According to PBE0-D3(BJ)//ωB97X-D3(BJ), the gas-phase dissociative electron attachment e⁻ + NbCl4(OiPr) → NbCl4⁻ + OiPr (remark: not checked against measurements) has a 0 K thermochemical limit for the reaction of 0.73 eV.
At the HSE06 on r2SCAN geometries level, an O atom (bonded to 1 In and 3 Zn; 2.77 Å from the defect) at an O vacancy holding two H (charge 0; as two H on metals; the missing O was bonded to 2 In and 2 Zn; nearest metals In at 2.1 Å, Zn at 2.2 Å, Zn at 2.4 Å, In at 2.8 Å and Zn at 3.0 Å) in amorphous InZnO_x (In/Zn = 1/2) (remark: such values missed their lab check; a learned potential made the glass; includes a lasting rearrangement of the glass) shows a C_Q(¹⁷O) of -1.12 MHz.
According to ωB97X-D3(BJ), the gas-phase reaction SiH3N(CH3)2 + PH3 → PH2SiH3 + HN(CH3)2 has a 298 K reaction entropy at 1 bar of 13.3 J/(mol K) and a ΔZPVE from reactants to products of 8.8 kJ/mol.
At the optB88-vdW//rev-vdW-DF2 level, the reaction CH3OH* → CH3O* + H* on Si/Ti-terminated C54-TiSi2(131) (axes a < b < c) (remark: not checked against measurements) shows a Δ_rE for separately adsorbed species of -0.79 eV.
At the HSE06 hybrid DFT level, a divacancy (V2) (V_C–V_C) in diamond (carbon) (charge -1, spin 1/2, about Cs symmetry, nucleus: C with 4 C at 1.53 to 1.55 Å, 3.88 Å from the atom with the most spin, mean of 2 alike) (remark: may be spin-contaminated) shows a ¹³C hyperfine tensor eigenvalue with the smallest absolute value of -25.0 MHz, an intermediate-magnitude principal value of the ¹³C hyperfine tensor of -25.4 MHz, a principal ¹³C hyperfine coupling constant of largest magnitude of -37.5 MHz and a part of the ¹³C hyperfine constant a_iso due to core-electron spin polarization of 4.14 MHz.
At the RPBE//rev-vdW-DF2 level, IrCl3 on O/Ir(111) at an O precoverage of 9.7 atoms/nm² (lateral cell area: 1.03 nm²) (remark: the same calculation in rev-vdW-DF2 missed its lab check on clean surfaces; the layer rearranges into a higher form than its reference, and a lower one may exist; it may split as it lands; the search may have missed a lower arrangement of the layer) shows a change in adsorption energy relative to the clean surface (positive = weaker binding) of 2.20 eV.
According to transition-state theory on rev-vdW-DF2//r2SCAN+rVV10, the reaction O-SiH2(NEt2)* + H2O2 → O-SiH2(OOH)* + HNEt2 (co-reactant's ligand exchange; following O-H* + SiH2(NEt2)2 → O-SiH2(NEt2)* + HNEt2; the grafted Si is bonded to one O of the surface) on (101) surface of α-cristobalite SiO2 with 4.9 Q³ silanols per nm² (lateral cell size 1.63 nm²) (remark: r2SCAN+rVV10 missed its lab check on barriers; other bonds change too) has a log10(k_f/s⁻¹) at 300 °C starting from the adsorbed pre-reaction complex of 10.1 and a log10(k_f/s⁻¹) at 400 °C starting from the adsorbed pre-reaction complex of 10.5.
According to r2SCAN meta-GGA, an O atom (bonded to 2 Ga and 2 Zn; 3.51 Å from the defect) at an O vacancy with one H 3.0 Å away (charge -1; as H on metal; the missing O was bonded to 2 Ga and 2 Zn; the metals nearest to the vacant site are Ga at 1.1 Å, Ga at 1.7 Å, Zn at 2.5 Å, Ga at 3.2 Å and Zn at 3.4 Å) in amorphous GaZnO_x (Ga/Zn = 2/1) (remark: not checked against measurements; a learned potential made the glass; metals trap two of the electrons; includes a lasting rearrangement of the glass; without the cell's charged background, about 0.2 eV higher per unit of positive charge; with the core hole its sign may differ) has an O 1s BE shift (initial state only) vs. mean O BE of the defect-free film of -0.08 eV and an initial-state contribution to the O 1s binding energy shift, referenced to the same atom with no defect present of -0.25 eV.
According to harmonic transition-state theory on RPBE//rev-vdW-DF2, the reaction CH* → C* + H* on Al/Cu-terminated η2-CuAl(001) (axes b < c < a) has a decadic logarithm of the forward rate coefficient in s⁻¹ at 200 °C of -6.2, a decadic logarithm of the forward rate coefficient in s⁻¹ at 300 °C of -2.7, a decadic logarithm of the forward rate coefficient in s⁻¹ at 400 °C of -0.3 and a log10 of the site-normalized backward rate constant in s⁻¹ at unit coverages, 300 °C of 3.5.
At the r2SCAN meta-GGA level, a metal with a share of the trapped electrons at an O vacancy holding one H (charge -1; with two electrons trapped on metals) in amorphous oxide with a metal composition of In:Ga:Zn = 4:2:3 (remark: such values missed their lab check, which had only other elements; a learned potential made the glass; most sites may ionize in a larger cell; some sites include a lasting rearrangement of the glass; most sites are probably less stable than at charge +1) shows a mean magnitude of the ¹¹⁵In quadrupolar coupling constant C_Q over the 10 sites coordinated by 4 O of 232 MHz and a mean magnitude of the ¹¹⁵In quadrupolar coupling constant C_Q over the 5 sites coordinated by 5 O of 210 MHz.
At the harmonic transition-state theory on rev-vdW-DF2 level, Si3H8(ad) → SiH3SiHSiH3(ad) + H(ad) on Co/Si-terminated CoSi(100) precovered with PF3 at 4.3 × 10¹⁴ cm⁻² (lateral cell area: 1.17 nm²) (remark: this method missed its lab check on clean surfaces' barriers; an adsorbate has partly split; further bonds break past the saddle) shows a log10 of the site-normalized backward rate constant in s⁻¹ at unit coverages, 300 °C of 4.1.
At the r2SCAN ΔSCF on r2SCAN+rVV10 geometries level, a surface C atom (bonded to 3 Si, and to C of the adsorbate; level with the adsorbate-free surface's top heavy atom) beside intact adsorbed aniline on 4H-SiC (11-20), clean (θ = 0.93 nm⁻²) shows a C 1s binding energy (referenced to the vacuum level of the adsorbate-free surface, calibrated to one measured line) of 288.81 eV, a C 1s relative binding energy (substrate line set to zero) of 1.01 eV, a C 1s initial-state shift vs. the substrate line of 0.88 eV and a final-state contribution to the C 1s core-level shift relative to the substrate peak of 0.13 eV.
At the HSEsol level, Sr on the La site in rhombohedral LAO (lowest-energy configuration for each charge state) (remark: rough, as the host's stress is far from linear; not checked against measurements) shows a trace of the relaxation volume tensor for q = +1, E_F at the VBM of 0.9 Å³ and a relaxation volume in charge state +1 with the Fermi level at the conduction band minimum of -0.9 Å³.
At the r2SCAN meta-GGA level, decohesion at a (100) layer of aluminum atoms substituting for molybdenum in cubic molybdenum (Mo) [Im-3m] (2.52 Al atoms/nm² (1 per 4 primitive surface cells), charge-neutral supercell, cleaved between atomic layers 1.58 Å apart) (remark: r2SCAN probably overstates the clean faces' magnetism) shows a rigid separation energy in the large-separation limit of 6.960 J/m^2.
According to rev-vdW-DF2 on r2SCAN+rVV10 geometries, one H atom on free-standing monolayer h-BN with a six-atom hole (one ring) whose 6 rim atoms each carry one H (at the transition state for passing through) (remark: a lower path may be missing; changing places with one of the sheet's atoms may be far easier; changing places with one of the sheet's atoms is probably far easier) has a net spin moment of 1 μ_B.
According to r2SCAN meta-GGA, an O atom (bonded to 3 In; 3.47 Å from the defect) at interstitial H (charge -1; as a hydroxyl; nearest metals Ga at 2.3 Å, Ga at 2.5 Å, In at 2.6 Å, In at 3.1 Å and In at 3.2 Å) in amorphous oxide with a metal composition of In:Ga:Zn = 3:2:1 (remark: not checked against measurements; a learned potential made the glass; metals trap two of the electrons, and in HSE06 such forms are almost never as stable as charge +1; includes a lasting rearrangement of the glass; without the cell's charged background, about 0.2 eV higher per unit of positive charge; with the core hole its sign may differ) has an O 1s BE shift (initial state only) vs. mean O BE of the defect-free film of -0.27 eV and an initial-state contribution to the O 1s binding energy shift, referenced to the same atom with no defect present of -0.32 eV.
According to LAK on r2SCAN geometries, an O atom (bonded to 3 In and 1 Ga; 3.29 Å from the defect) at an O vacancy with one H 2.2 Å away (charge -1; as H on metal; the missing O was bonded to 4 In; the metals nearest to the vacant site are In at 1.8 Å, In at 2.0 Å, In at 2.4 Å, In at 2.6 Å and In at 3.7 Å) in amorphous oxide with a metal composition of In:Ga:Zn = 3:1:1 (remark: such values missed their lab check; a learned potential made the glass; it may ionize in a larger cell; metals trap two of the electrons, and in HSE06 such forms are almost never as stable as charge +1; the sign means little, as η is near 1) has a C_Q(¹⁷O) of 2.18 MHz.
At the LAK on r2SCAN geometries level, an O atom (bonded to 3 In and 1 Ga; to 2 In and 1 Ga without the defect; 2.28 Å from the defect) at interstitial H (charge -1; as H on metal; nearest metals Ga at 1.7 Å, In at 1.9 Å, In at 2.3 Å, Zn at 3.2 Å and Ga at 3.5 Å) in amorphous oxide with a metal composition of In:Ga:Zn = 3:1:2 (remark: such values missed their lab check; a learned potential made the glass; usually not the lowest form at this charge) shows a C_Q(¹⁷O) of 2.49 MHz.
At the optB88-vdW//rev-vdW-DF2 level, the dissociation of adsorbed Al(C2H5)2(acac) into adsorbed Al(C2H5)2 and adsorbed acac on Al/Ru-terminated RuAl(110) (acac: acetylacetonate) (remark: the same calculation in rev-vdW-DF2 missed its lab check) shows an activation energy from the adsorbed reactant of 0.70 eV and a TS energy vs. gas-phase reactant of -1.71 eV.
According to a mean-field microkinetic model on r2SCAN+rVV10//rev-vdW-DF2 (worse than guessing on published processes), thermal ALD of Mo2N on Mo/N-terminated β-Mo2N(001) from MoF6, then (CH3)3CNH2 (doses: 10 Pa for 2 s then 100 Pa for 10 s, with 5 s purges) (remark: this model missed its lab check; the model lacks some of a nitride's states, so a lack of growth may be false; no growth of Mo2N, with solid MoF3 favoured; that may be false, as this functional puts deposition too far uphill) has a net Mo growth per cycle at 100 °C of 0.00 atoms/nm², a net N growth per cycle at 100 °C of 0.00 atoms/nm², a net Mo growth per cycle at 200 °C of 0.00 atoms/nm², a net N growth per cycle at 200 °C of 0.00 atoms/nm², a net Mo growth per cycle at 300 °C of 0.00 atoms/nm² and a net N growth per cycle at 300 °C of 0.00 atoms/nm².
At the r2SCAN on HSE06 geometries level, the Si–vacancy complex (Si_B–V_B) in c-boron nitride (charge +1, spin 3/2, about Cs symmetry, nucleus: N with 3 B at 1.53 Å, with the most spin) (remark: in a test radical the isotropic part was over 25% off the all-electron value) shows a ¹⁴N isotropic hyperfine coupling constant of 22.2 MHz and a ¹⁴N dipolar HFCC A_dip (A∥ = A_iso + 2A_dip) of 12.0 MHz.
According to r2SCAN meta-GGA, Ti on Ge's site in diamond-cubic Ge [Fd-3m] has an off-center displacement of Ti (charge state 0) of 0.24 Å, a shortest Ti–Ge separation, defect charge -1 of 2.48 Å and an off-center displacement of Ti (charge state -1) of 0.19 Å.
At the RPBE on r2SCAN geometries level, an Hf atom inserted into amorphous Ru50Zr50 (inserted into the largest voids, then relaxed, average over sites) (remark: not checked against measurements; a learned potential made the glass) shows a solution energy with bulk hafnium as the reference state of -0.15 eV.
According to rev-vdW-DF2, atomic chlorine adsorbed on the Si-terminated (110) surface of Mo3Si with 3.7 preadsorbed PF3 per nm² (lateral cell area: 1.35 nm²) has a nearest surface Si distance from adsorbate Cl of 2.24 Å and a nearest surface Mo distance from adsorbate Cl of 2.63 Å.
At the HISS + transition-state theory with r2SCAN prefactors level, V_O in amorphous In-Ga-Zn-O (In:Ga:Zn = 2:1:3 at. ratio) (162-atom cell, configuration 1) (remark: a learned potential made the glass; not checked against measurements; corrected for the glass's own relaxation) shows a lg(D_0 / cm² s⁻¹), charge state +2, Arrhenius fit over 100–400 °C of -0.8.
At the ωB97M-V/SMD//B3LYP-D4 with no outer waters level, [CeF4(OH)(H2O)2]⁻(aq) (heptacoordinate PBP geometry, S = 0) shows a minimum cerium–fluorine Wiberg bond index of 0.74, a WBI_max(Ce–F) of 0.81, a Wiberg index for the cerium–hydroxide bond of 0.99, a lowest Wiberg index between cerium and an aqua ligand of 0.26 and a highest Wiberg bond index (WBI) between Ce and a coordinated water molecule of 0.27.
At the r2SCAN meta-GGA level, an O atom (bonded to 3 In; 3.01 Å from the defect) at an O vacancy (charge +2; the missing O was bonded to 3 In; nearest metals In at 2.2 Å, In at 2.4 Å, In at 2.6 Å, In at 3.0 Å and In at 3.4 Å) in amorphous In2O3 (remark: such values missed their lab check; a learned potential made the glass) shows a C_Q(¹⁷O) of 5.18 MHz and a quadrupolar asymmetry parameter η_Q of 0.52.
At the harmonic transition-state theory on r2SCAN+rVV10//rev-vdW-DF2 level, the reaction Cu(P(CH3)3)(Cp)* → Cu(cyclo[CCHCHCHCH])(P(CH3)3)* + H* on Al-terminated θ-CuAl2(001) precovered with 2.7 CH3CH(CH2)CH3 per nm² (lateral cell area: 1.83 nm²) (remark: the same calculation in rev-vdW-DF2 missed its lab check on clean surfaces' barriers; the barrier may be far too high, as the path may not begin at the reactant's lowest pose; the surface itself rearranges; the search may have missed a lower arrangement of the layer; may be too fast, as any rise to the separated fragments isn't counted) shows a log10 of the probability of reaction per impinging gas molecule at 300 °C, provided the layer does not block it of 0.0.
According to HSE06 on r2SCAN geometries, an O atom (bonded to 4 Ga at 1.89 to 2.28 Å) in amorphous InGaO_x (In/Ga = 1/5) (melt-quench model no. 4, without defects) (remark: such values missed their lab check; a learned potential made the glass) has a C_Q(¹⁷O) of -3.43 MHz.
According to rev-vdW-DF2, the band of the Si-O stretch of OH bonded to Si (mixed with the bend of OH bonded to Si; motion of the slab's own bonds; the lower in wavenumber of 2 such; 3 modes per cell) at the reacting site before the step O-H* + MoO2Cl2 → O-MoO2Cl* + HCl on Si0.5Ge0.5(100), with OH on each dimer's Si and H on its Ge, on alternate sides of the row (A_cell = 1.2 nm²) (remark: one random arrangement of the alloy) has an intensity-weighted average harmonic wavenumber of 776 cm^-1.
At the r2SCAN meta-GGA level, a Ga atom (neighbours O at 1.84, 1.85, 1.90 and 2.11 Å; H at 1.76 Å; nearest metal Ga at 2.88 Å; 1.76 Å from the defect) at interstitial H (charge -1; as H on metal; nearest metals Ga at 1.8 Å, In at 1.9 Å, In at 3.0 Å, In at 3.6 Å and In at 3.7 Å) in amorphous InGaO_x (In/Ga = 1/1) (remark: not checked against measurements; a learned potential made the glass; usually not the lowest form at this charge; includes a lasting rearrangement of the glass; without the cell's charged background, about 0.2 eV higher per unit of positive charge; with the core hole its sign may differ) shows a Ga 1s BE shift (initial state only) vs. mean Ga BE of the defect-free film of 0.28 eV and an initial-state contribution to the Ga 1s binding energy shift, referenced to the same atom with no defect present of 0.26 eV.
At the transition-state theory on HSE06-D3(BJ)//r2SCAN+rVV10 level, the etch step (*N)TiF3 + HCl(g) → *NH + TiClF3(g) (HCl breaking the last Ti-N back bond; once the site has reacted with 2 HF; Ti in place of the reacting Si atom; the site also has a dative bond to *NH; the site also has a dative bond to *NH2) on β-Si3N4(0001) with 6.0 NH2 and 6.0 NH per nm² (1.50 nm² cell) (remark: r2SCAN+rVV10 missed its lab check on barriers; a higher saddle may lie on the way; a lower path may exist; a proton is already shared or passed in the adsorbed state; the reference surface relaxed to a lower form) shows a log₁₀[k(25 °C)/s⁻¹] for reaction from the adsorbed complex of -57.4, a log₁₀[k(250 °C)/s⁻¹] for reaction from the adsorbed complex of -26.9 and a log₁₀[k(600 °C)/s⁻¹] for reaction from the adsorbed complex of -10.7.